Task: estimate the DFT-r2SCAN result for NiRh6Cu [C2/m, #12].
Answer: elastic constant C46 0.3 GPa

Task: estimate the r2SCAN+U result for ZnMo2O4 [P1].
Answer: elastic constant C44 54.2 GPa, elastic constant C55 49.8 GPa, elastic constant C66 44.4 GPa, elastic constant C14 -4.1 GPa, elastic constant C15 1.0 GPa and elastic constant C16 -4.6 GPa